In3Ga5Se5S3 (P3m1), at 2 GPa by rVV10 -> wavenumber of the lowest-lying optical phonon at the Brillouin zone centre (negative if imaginary) 17.42 cm⁻¹
Be₂CdZn₂S₅ (R3m), at 8 GPa by DFT-r2SCAN -> wavenumber of the lowest-lying optical phonon at the Brillouin zone centre (negative if imaginary) 35.93 cm⁻¹, relative permittivity εr (electronic contribution, averaged over directions) 5.414, direction-averaged n(0) 2.327, ne − no 0.088